r2SCAN+rVV10 predicts that C3H4Cl2CuN2S (#14) has a 46 component of the elastic stiffness tensor in Voigt notation of -1.7 GPa.